HSE06-D3//r²SCAN+rVV10 gives GeEt4 adsorbed on α-cristobalite SiO2(101) with 4.9 single silanols per nm² (coverage 0.61 per nm², intact) (remark: the same calculation in r2SCAN+rVV10 missed its lab check) a binding energy to the surface (negative if bound) of -0.69 eV.